First-principles data

CaGeTe₂ (R-3m, #166)
functional: r²SCAN
bulk modulus B_0: 45 GPa

MgTc (P4/nmm, #129)
functional: r²SCAN+rVV10
bulk modulus B_0: 103 GPa

SrAl2H2 (P-3m1)
functional: r²SCAN
bulk modulus B_0: 45 GPa

YSb₃Te₆ (R3m, #160)
functional: r²SCAN+D4
bulk modulus B_0: 29 GPa

InAl₇N₈ (Cm, #8)
functional: r²SCAN
bulk modulus B_0: 199 GPa

Li₂HgSiTe₄ (I-42m, #121)
functional: r²SCAN+rVV10
bulk modulus B_0: 31 GPa

Na8SnO6 (P63cm)
functional: r²SCAN
bulk modulus B_0: 52 GPa

Ba₃Ag₃Au₂ (Cmcm, #63)
functional: r²SCAN
bulk modulus B_0: 32 GPa

BaMg2P2 (P-3m1)
functional: r²SCAN+rVV10
bulk modulus B_0: 56 GPa

ScRh₅ (Cmmm, #65)
functional: r²SCAN+rVV10
bulk modulus B_0: 232 GPa

Pd₅Te (C2/m, #12)
functional: r²SCAN+rVV10
bulk modulus B_0: 172 GPa

K₂Ti₄O₉ (C2/m, #12)
functional: r²SCAN+rVV10
bulk modulus B_0: 83 GPa

Sc₇In₃ (Cmmm, #65)
functional: r²SCAN+rVV10
bulk modulus B_0: 67 GPa

LaAu₂Zn₃ (P6/mmm, #191)
functional: r²SCAN
bulk modulus B_0: 100 GPa

Lu3Cu4Si4 (Immm)
functional: r²SCAN
bulk modulus B_0: 122 GPa

Ba₆Rh₂Au (P-31m, #162)
functional: r²SCAN
bulk modulus B_0: 20 GPa